With MS-B86bl, we obtain for a neutral Pd-on-In antisite in Mg5Pd4In4 (P-1) (26-atom cell) an electronic DOS in a window of about ±0.4 eV centered on the Fermi energy of 0.318 states/eV per atom.